| Compound | System | Method | Remark | Mean cation Bader charge in cation layer 1 (counted from the polarization's positive face) [e] | Mean cation Bader charge in cation layer 2 (counted from the polarization's positive face) [e] | Mean cation Bader charge in cation layer 3 (counted from the polarization's positive face) [e] | Mean cation Bader charge in cation layer 4 (counted from the polarization's positive face) [e] | Mean cation Bader charge in cation layer 5 (counted from the polarization's positive face) [e] | Mean cation Bader charge in cation layer 6 (counted from the polarization's positive face) [e] |
|---|---|---|---|---|---|---|---|---|---|
| freestanding (011)-oriented HfO2 thin film 8 cation layers thick, cut from the ferroelectric orthorhombic Pca2_1 phase | c-axis polarization, 5 H2O added to each side of the slab, in-plane cell area 37 Å² | r²SCAN+rVV10 | not checked against measurements | 2.66 | 2.67 | 2.66 | 2.66 | 2.66 | 2.66 |